When the neutral S vacancy (VS) (site 4 of 4) in NbMo2ReS8 (space group Imm2) (24-atom supercell, referenced to the pure elements) is calculated with HSE06+D3(BJ) (remark: doubtful: it includes the strain energy of another functional's geometry), the formation energy is 3.72 eV. We ran PET-OMat-S (machine-learned potential) on a neutral N interstitial in Sc5RuNi2 (space group I4/mcm) (32-atom cell, from the pure elements) and found that its formation energy is -2.21 eV. We ran SevenNet-l3i5 (machine-learned potential) on a neutral O vacancy (site 2 of 2) in La3LuO6 (space group R-3) (40-atom cell, from the pure elements) and found that its formation energy is 6.71 eV. When a neutral In-on-Ni antisite defect (InNi) in InNiSn (space group F-43m) (24-atom supercell, referenced to the pure elements) is calculated with rMS-RPBEl, the formation energy is 1.92 eV. When neutral interstitial As (As_i) in In2Ga2AsSb3 (space group Pm) (32-atom supercell, referenced to the pure elements) is calculated with MS1 (remark: doubtful: it includes the strain energy of another functional's geometry), the formation energy is 1.39 eV. We ran DFT (PBEsol) on a neutral Ba vacancy (8-fold site) in Ba2AlTe4 (space group P21/m) (28-atom cell, from the pure elements) (remark: doubtful: the k-mesh, or the interpolation on it, may be too coarse) and found that its formation energy is 5.36 eV. When a neutral Si-on-Co antisite in Co4NiSi5 (space group P4/m) (30-atom cell, from the pure elements) is calculated with PET-OMat-S (machine-learned potential), the formation energy is 2.95 eV. We ran r²SCAN+SOC on the neutral Ba vacancy (VBa) in BaPt2P2 (space group I4/mmm) (25-atom supercell, referenced to the pure elements) and found that its formation energy is 4.08 eV. We ran HSE06+D3(BJ) on a neutral Sb interstitial in SbSI (space group C2/m) (36-atom cell, from the pure elements) (remark: doubtful: it includes the strain energy of another functional's geometry) and found that its formation energy is 2.20 eV. We ran hybrid DFT (HSE06) on neutral interstitial Ba (Ba_i) in Ba4Ni (space group Fdd2) (supercell of 30 atoms, under nickel-rich conditions) (remark: doubtful: it includes the strain energy of another functional's geometry) and found that its formation energy is 1.77 eV. When a neutral Pd vacancy in Ba4PdSeI2 (space group P2/m) (32-atom cell, from the pure elements) is calculated with PET-OMat-S (machine-learned potential), the formation energy is 1.53 eV. We ran DFT (PBEsol) on the neutral Sc vacancy (VSc) (12-fold site) in Sc8Te (space group P-62m) (supercell of 27 atoms, under scandium-rich conditions) and found that its formation energy is 1.94 eV. We ran r²SCAN+D3(BJ) on a neutral O interstitial in Lu2O2Se (space group P63/mmc) (30-atom cell, from the pure elements) and found that its formation energy is -0.19 eV. We ran DFT (PBEsol) on a neutral Mo-on-Ni antisite defect (MoNi) (site 2 of 2) in MoPtNi2 (space group Pnma) (32-atom supercell, referenced to the pure elements) and found that its formation energy is 0.58 eV. When neutral interstitial Co (Co_i) in CoAl2 (space group P4/mmm) (supercell of 24 atoms, under aluminum-rich conditions) is calculated with hybrid DFT (HSE06) (remark: doubtful: it includes the strain energy of another functional's geometry), the formation energy is 0.38 eV. We ran optB88-vdW on the neutral Si vacancy (VSi) (next to 3 Ge, 2 Mo, 2 Si and 3 W) in W2MoGe3Si3 (space group Cm) (27-atom supercell, referenced to the pure elements) (remark: doubtful: it includes the strain energy of another functional's geometry) and found that its formation energy is 1.60 eV. When a neutral B interstitial in SrYPt2P2 (space group P-3m1) (24-atom cell, from the pure elements) is calculated with MACE-MPA-0 (machine-learned potential), the formation energy is 1.73 eV. We ran DFT (r2SCAN) on a neutral K-on-Ca antisite in K2CaSnO4 (space group P2/m) (32-atom cell, from the pure elements) and found that its formation energy is 5.94 eV. When a neutral Si-on-Sn antisite defect (SiSn) (site 4 of 5) in Si6GeSn5 (space group Cm) (36-atom supercell, referenced to the pure elements) is calculated with PET-OMAD-S (machine-learned potential), the formation energy is -0.11 eV. When a neutral Li interstitial (Li_i) in Ca5As4P4 (space group C2/m) (26-atom supercell, referenced to the pure elements) is calculated with DFT (r2SCAN) (remark: doubtful), the formation energy is 0.46 eV. We ran DFT (PBEsol) on a neutral Ta-on-Mo antisite defect (TaMo) in TaNbMoP3 (space group Amm2) (30-atom supercell, referenced to the pure elements) and found that its formation energy is -0.47 eV. We ran SevenNet-0 (machine-learned potential) on neutral interstitial In (In_i) in In4GaAl2As7 (space group R3m) (42-atom supercell, referenced to the pure elements) and found that its formation energy is 1.75 eV. We ran hybrid DFT (HSE06) on the neutral Ba vacancy (VBa) (18-fold site) in Ba3Ag8Ga3 (space group P-1) (28-atom supercell, referenced to the pure elements) (remark: doubtful: it includes the strain energy of another functional's geometry) and found that its formation energy is 1.88 eV. When the neutral S vacancy (VS) (next to 3 Hg and 1 Zn) in HgZnSSe (space group Pm) (32-atom supercell, referenced to the pure elements) is calculated with hybrid DFT (HSE06), the formation energy is 1.57 eV. When a neutral O interstitial (O_i) in Hg2Zn4SeTe5 (space group P3m1) (36-atom supercell, referenced to the pure elements) is calculated with r²SCAN+D3(BJ), the formation energy is -0.38 eV. When the neutral S vacancy (VS) (site 2 of 6) in TiSnS3Se (space group P3m1) (36-atom supercell, referenced to the pure elements) is calculated with SevenNet-l3i5+D3(BJ) (machine-learned potential), the formation energy is 1.58 eV. When the neutral Se vacancy (VSe) (next to 3 Hf) in HfTaS2Se2 (space group P3m1) (24-atom supercell, referenced to the pure elements) is calculated with PET-OMat-S (machine-learned potential) (remark: doubtful: it includes the strain energy of another functional's geometry), the formation energy is 2.89 eV. When the neutral Mn vacancy (VMn) in YMn2Ga2C (space group P4/mmm) (24-atom supercell, referenced to the pure elements) is calculated with DFT (PBEsol) (remark: doubtful), the formation energy is 2.18 eV. When the neutral Ge vacancy (VGe) (next to 2 Ge, 3 Si and 5 W) in W4MoGe5Si5 (space group Cm) (30-atom supercell, referenced to the pure elements) is calculated with hybrid DFT (HSE06) (remark: doubtful: it includes the strain energy of another functional's geometry), the formation energy is 2.33 eV. We ran MACE-MPA-0 (machine-learned potential) on the neutral Pd vacancy (VPd) (site 2 of 4) in Nb2Pd9Zn (space group P4/mmm) (24-atom supercell, referenced to the pure elements) and found that its formation energy is 2.19 eV. We ran DFT (PBEsol) on a neutral Ge interstitial in CaPt4Ge2 (space group P42/mnm) (28-atom cell, from the pure elements) and found that its formation energy is 2.09 eV. When neutral interstitial Ta (Ta_i) in VTaCSi (space group P-3m1) (32-atom supercell, referenced to the pure elements) is calculated with DFT (PBEsol), the formation energy is 2.86 eV.